DFT results

Compound & Space group & System & Functional & Remark & Result \\
\hline
Cu$_{16}$GaB$_{15}$Se$_{32}$ & I-4, No. 82 & - & r²SCANh & - & formation energy -0.25 eV per atom \\
Ba$_{4}$Sn$_{3}$O$_{10}$ & Cmce, No. 64 & point defect Cr$_{\mathrm{Sn}}$ & the study of a defect in HSE06 (with r²SCAN's lattice and size correction) & - & depth of the defect donor level from the conduction band edge (HSE06 hybrid functional) 3.65 eV; acceptor transition level of the defect above the valence band maximum (HSE06) 2.05 eV; ionisation energy of the defect's deepest level with respect to the nearer band edge (HSE06) 2.05 eV \\
Sc2Co12P7 & P-6 & (10-10) surface & r2SCAN & - & ΔE$_{ads}$ of undissociated NH$_{3}$ at the r²SCAN level -1.13 eV \\
SmIO$_{5}$ & C2/c, No. 15 & - & HSE06 & 4f levels left out & calculated energy gap 3.21 eV \\